First-principles data

Task: estimate the PBEsol result for Fe4O3F5 in Amm2 (remark: doubtful).
Answer: average DOS within approximately ±0.4 eV of the Fermi level 0.388 states/eV per atom and spin polarisation near the Fermi level -7.36 %

Task: estimate the PBEsol result for dinickel silicide in Pnma.
Answer: average DOS within approximately ±0.4 eV of the Fermi level 0.416 states/eV per atom